DFT results

monoclinic Pb$_{12}$S$_{10}$TeSe [C2/m, No. 12] by r2SCAN+rVV10 (remark: doubtful: it includes the strain energy of another functional's geometry) → mixing enthalpy with respect to C2/m Pb$_{6}$S$_{5}$Te and C2/m Pb$_{6}$S$_{5}$Se 0.484 meV/atom
CuBiSeTe [R-3m], sheet, 1 layer by TM → theoretical bandgap energy 0.50 eV